gaseous MnCp(CO)(NCMe), name: (acetonitrile)(carbonyl)(cyclopentadienyl)manganese by ωB97X-D3(BJ) (remark: a ground state's spin is unsure) -> Mn Hirshfeld charge 0.09 e, q_Hirshfeld(Cp) -0.10 e, Hirshfeld (stockholder) charge of bound CO -0.18 e, Hirshfeld charge on the acetonitrile ligand 0.20 e, Hirshfeld spin density on Mn 2.00, Hirshfeld α − β electron population of the cyclopentadienyl ligand 0.07